Calculated properties

## orthorhombic Cu5Ge2 (copper germanide) (Cmcm)
revTPSS results
ΔH_f: 0.01 eV per atom

## Zr4Ga2S (C2/m)
r2SCAN meta-GGA results
ΔH_f: -0.95 eV per atom

## orthorhombic Lu3TaO7 (lutetium tantalum oxide) (C222_1)
PBE0 results
ΔH_f: -3.51 eV per atom

## BiSc4Te3 (I4/mmm)
r2SCAN meta-GGA results
ΔH_f: -1.17 eV per atom

## monoclinic Ca-Pd-Al compound Ca2Pd2Al (C2/c)
r2SCAN meta-GGA results
ΔH_f: -0.79 eV per atom

## monoclinic Sc3SbS (C2/c)
r2SCAN meta-GGA results
ΔH_f: -1.27 eV per atom

## rhombohedral Sn24Ge7WTe32 (R3m)
r²SCAN+rVV10 results
ΔH_f: -0.17 eV per atom

## B1 lithium hydride
r2SCAN meta-GGA results
ΔH_f: -0.47 eV per atom
measured: formation enthalpy = -21.61 kcal/mol (rock-salt, 298 K)

## rhombohedral Sc4S (scandium sulfide) (R-3m)
r2SCAN meta-GGA results
ΔH_f: -0.79 eV per atom

## orthorhombic Y2CoC (yttrium cobalt carbide) (Immm)
r²SCAN+rVV10 results
ΔH_f: -0.29 eV per atom

## monoclinic ZrV4O12 (zirconium vanadium oxide) (C2)
HSE06 hybrid DFT results
ΔH_f: -2.57 eV per atom

## tetragonal Co-Al compound CoAl5 (I4/mcm)
r²SCAN+rVV10 results
ΔH_f: -0.22 eV per atom

## orthorhombic K2PdS2 (potassium palladium sulfide) (Immm)
r²SCAN+rVV10 results
ΔH_f: -1.08 eV per atom

## rhombohedral NaInS2 (sodium indium sulfide) (R-3m)
r2SCAN meta-GGA results
ΔH_f: -1.11 eV per atom

## cubic magnesium ferrite (Fd-3m)
r²SCAN+U results
ΔH_f: -2.07 eV per atom
measured: formation enthalpy = -1440 kJ/mol (magnesioferrite, 298 K)

## tetragonal ordered Mg0.6Hg0.4Se (I-4m2)
r2SCAN meta-GGA results
ΔH_f: -0.97 eV per atom